Simulation summary

DFT (r2SCAN) run on Sr2Ca2Mg2P2BiSb (Cm) finished: volume per atom = 29.0 Å3/atom
MS-B86bl run on CuTaSi2 (P4/nmm, No. 129) finished: volume per atom = 13.8 Å3/atom
LDA+SOC run on AuRhLa2 (R3m, No. 160) finished: volume per atom = 25.9 Å3/atom
PET-OMat-S+D3(BJ) (machine-learned potential) run on YLiCl4 (C2/m, No. 12), +2% [010] uniaxial strain finished: volume per atom = 24.8 Å3/atom